Computed values

* AlNi2NaSe4 [#121]: DFT-PBEsol bulk modulus B_0 55 GPa
* BiSF [#156]: PET-MAD-S 1.6+D3(BJ) (machine-learned potential) bulk modulus B_0 41 GPa
* C3H9Br2IO [#15]: DFT-PBEsol bulk modulus B_0 6 GPa
* AgCs5O2Te [#123]: MACE-MPA-0 (machine-learned potential) bulk modulus B_0 19 GPa
* GaCd2LiTe4 [#82]: DFT-PBEsol bulk modulus B_0 35 GPa
* SnSi8C [#160]: PET-MAD-S 1.6 (machine-learned potential) bulk modulus B_0 88 GPa
* In7P2As3Sb2 [Cm]: PET-OMat-S (machine-learned potential) bulk modulus B_0 46 GPa
* Bi2PtLa2 [#194]: SevenNet-l3i5 (machine-learned potential) bulk modulus B_0 66 GPa
* Al4In2As3Sb3 [#156]: DFT-PBEsol bulk modulus B_0 56 GPa
* Sc2SbS [R-3m], on the lattice of Sc2BiS: DFT-PBEsol bulk modulus B_0 76 GPa
* C10H10I2CdN6O2 [P-1]: rVV10 bulk modulus B_0 15 GPa
* Nb2NiLaO7Br [#123]: PET-OMat-S (machine-learned potential) bulk modulus B_0 137 GPa
* AlAg8 [#139]: EAM (force field) bulk modulus B_0 100 GPa
* BiSc4Se3 [#47]: hybrid DFT (HSE06) bulk modulus B_0 82 GPa
* Al2Zn3S5Se [#146]: PET-OMat-S (machine-learned potential) bulk modulus B_0 47 GPa
* Cd2Sr3P4 [#12]: DFT-PBEsol bulk modulus B_0 55 GPa
* CaSe2O5 [#15]: MACE-MPA-0+D3(BJ) (machine-learned potential) bulk modulus B_0 34 GPa
* Sr2In6Ga [P-3m1]: MACE-MPA-0 (machine-learned potential) bulk modulus B_0 33 GPa
* GeGaBiSe [#156]: r2SCAN+D3(BJ) bulk modulus B_0 32 GPa
* Pt5Cu [P-62m]: MEAM (force field) bulk modulus B_0 252 GPa
* Ag3SbTe4 [#12]: PET-MAD-S 1.6 (machine-learned potential) bulk modulus B_0 42 GPa
* Ag3Zr [#221]: DFT (r2SCAN) bulk modulus B_0 106 GPa
* ScMgNaI6 [#149]: DFT-PBEsol bulk modulus B_0 16 GPa
* ZnNa2GeTe4 [#82]: PET-OMat-S (machine-learned potential) bulk modulus B_0 20 GPa
* InPtLi2 [#216]: vdW-DF-cx bulk modulus B_0 79 GPa
* tetragonal WBaO4, initial structure: I41/a: DFT (r2SCAN) bulk modulus B_0 64 GPa [experimental value: bulk modulus = 57 GPa]
* SnCoCuS4 [#74]: PET-OMat-S (machine-learned potential) bulk modulus B_0 86 GPa
* AlRhMg2 [#194]: PET-OMat-S (machine-learned potential) bulk modulus B_0 83 GPa
* Pd9Co2Mn [#123]: PET-OMat-S (machine-learned potential) bulk modulus B_0 150 GPa
* MgHg2S3 [Cm], Cm order: PET-OMAD-S (machine-learned potential) bulk modulus B_0 57 GPa
* SnFeAgSe4 [#74]: DFT-PBEsol bulk modulus B_0 71 GPa
* AlScLa2O6 [#12]: SevenNet-0+D3(BJ) (machine-learned potential) bulk modulus B_0 164 GPa